Calculated properties

Y2Cu2Sn (Cmmm, #65) was studied in PET-OMat-S (machine-learned potential) (remark: without LO-TO splitting), where its highest phonon wavenumber at q = 0 (without LO–TO splitting) equals 192 1/cm.